* SrYMg4Pt2 (Amm2): HSE06 density of states within about 0.2 eV of the Fermi level 0.455 states/eV per atom
* Rh3Sn4 (R-3m): PBEsol (remark: doubtful: the cell is unstable against strain in DFT) elastic constant C11 115.1 GPa, elastic constant C12 178.4 GPa, elastic constant C13 114.7 GPa, elastic constant C33 180.0 GPa, elastic constant C44 -11.18 GPa
* BaTa2Se2S4 (Cm): MS-B86bl hole mass (harmonic mean over directions) 0.532 m_e
* Au2In (Pnma): LDA calculated band gap 0.00 eV
* AlIn3Ge4O14 (R-3m): B3PW91 calculated band gap 3.61 eV
* Ba2Zn7Sn (P-4m2): LDA calculated band gap 0.00 eV
* anorpiment (As2S3), at 2 gigapascals: HSE06+D3(BJ) calculated band gap 2.39 eV [experiment: As2S3 (amorphous) at ambient pressure: optical gap = 2.4 eV (Tauc gap, bulk glass, approximate)]
* TaRh5 (Cmmm): PBEsol lowest optical phonon at the zone centre (negative if imaginary) 134.4 cm⁻¹
* CoNi (Pm-3m): SCAN calculated band gap 0.00 eV
* NaBaHgSb (F-43m): LDA (remark: doubtful) hole mass (harmonic mean over directions) 1.357 m_e
* Hf2Co2Ag (P4/mbm): r²SCAN (remark: doubtful: the k-mesh, or the interpolation on it, may be too coarse) density of states within about 0.2 eV of the Fermi level 0.676 states/eV per atom
* Ca3ScAu4 (P4/mmm): r²SCAN-L (remark: doubtful: it includes the strain energy of another functional's geometry) energy of formation -0.77 eV per atom